First-principles data

* Rb₂InAsBr₆ [R-3, no. 148]: LDA (remark: doubtful: it includes the strain energy of another functional's geometry) formation energy -1.26 eV/atom
* Ag₂CdGeS₂Se₂ [Fmm2, no. 42]: LDA (remark: doubtful: it includes the strain energy of another functional's geometry) formation energy -0.27 eV/atom
* Zn3Ge [P63/mmc]: PBEsol formation energy 0.15 eV/atom
* In₄BAs₃Sb₂ [R3m, no. 160]: PET-OMat-S (machine-learned potential) formation energy 0.04 eV/atom
* Ti7CoCu8 [Pmm2]: PBEsol formation energy -0.11 eV/atom
* Co₂PtNi₂Al₅ [P4mm, no. 99]: LDA (remark: doubtful: it includes the strain energy of another functional's geometry) formation energy -0.72 eV/atom
* ZrTa₃C₄ [Pm-3m, no. 221]: PET-MAD-S 1.6 (machine-learned potential) formation energy -0.80 eV/atom
* Al3B3Sb4As2 [P3m1]: PBEsol formation energy 0.24 eV/atom
* Ga₃B₂As₅ [Imm2, no. 44]: HSE06 formation energy -0.19 eV/atom
* Co4Pt3 [I4/mmm]: PBEsol formation energy -0.03 eV/atom
* TiNb₃C₂P₂ [P3m1, no. 156]: MACE-MPA-0 (machine-learned potential) formation energy -0.87 eV/atom
* Ga₂ScAlO₆ [C2/m, no. 12]: PBEsol formation energy -2.49 eV/atom
* Pb3S2Te [Immm]: PET-OMAD-S (machine-learned potential) formation energy -0.45 eV/atom
* Ti₃Se₄ [P6₃/m, no. 176]: PBEsol formation energy -1.28 eV/atom
* NaSO₄ [P-1, no. 2]: r2SCAN+rVV10 (remark: doubtful: it includes the strain energy of another functional's geometry) formation energy -1.63 eV/atom
* BaSrHg₂Sb₂ [P-3m1, no. 164]: PET-MAD-S 1.6 (machine-learned potential) formation energy -0.75 eV/atom
* Ta₄CoW₅ [P4/mmm, no. 123]: PET-OMat-S (machine-learned potential) formation energy 0.01 eV/atom
* Pb₄N₂HCl [R-3m, no. 166]: r2SCAN formation energy 0.16 eV/atom
* Al₈NAs₄Sb₃ [R3m, no. 160]: PET-OMat-S (machine-learned potential) formation energy -0.24 eV/atom
* NiAlSn [I4mm, no. 107]: LDA (remark: doubtful: it includes the strain energy of another functional's geometry) formation energy -0.13 eV/atom
* ZrWV₂C₄ [C2/m, no. 12]: r2SCAN formation energy -0.48 eV/atom
* HgTe (mercury telluride) [P6₃/mmc, no. 194]: optPBE-vdW formation energy 0.07 eV/atom; vs expt.: HgTe (F-43m): formation enthalpy = -33.9 kJ/mol (298 K)
* KIrTe₂ [R-3m, no. 166]: r2SCAN formation energy -0.64 eV/atom
* NbMoIr₆ [P-6m2, no. 187]: LDA (remark: doubtful: it includes the strain energy of another functional's geometry) formation energy -0.48 eV/atom